OH⁻-mediated In–As bond scission in the InAs model cluster In(OH)<sub>2</sub>(H<sub>2</sub>O)-AsH<sub>2</sub> in water, with 3 extra water molecules treated explicitly, 1 mol L⁻¹ etchant, via hydrolysis | ωB97M-V/SMD//B3LYP-D4 (remark: this method missed its lab check; the metal has fewer neighbors than in many solids, so may react far more easily than its film; the metal may hold too few waters; ωB97M-V's barriers on metals are below measured ones) | Gibbs energy barrier at 25 °C (largest rise from the reactants or any minimum reached first): 110.5 kJ/mol | log10 of the Eyring rate per bond in s⁻¹ (25 °C, 1 mol/L of etchant): -6.6
α-Al<sub>2</sub>O<sub>3</sub>(0001) (initially bare) at a coverage of 2.9 HBr/nm², lateral cell area of 1.37 nm² | r2SCAN+rVV10 | mean Bader charge (added H bonded to 1 O): 0.63 e | mean H-O bond length (added H bonded to 1 O): 0.973 Å
gas-phase reaction GeH3(SMe) → GeH2 + MeSH | CCSD(T)//PBE0-D3(BJ) (remark: not checked against measurements) | activation enthalpy at 298 K (one step): 195.1 kJ/mol
the reaction Cu(acac)2* → Cu(CH3C(O)CHC(CH2)O)(acac)* + H* on Al-terminated θ-CuAl2(001) precovered with 1.6 acac per nm², 1.83 nm² cell, acac: acetylacetonate | RPBE//rev-vdW-DF2 (remark: the surface itself rearranges; the layer rearranges into a higher form than its reference, and a lower one may exist) | energy of the transition state relative to the gas-phase reactant: 0.67 eV | energy of the transition state less that on the clean surface, both relative to the gas: 2.01 eV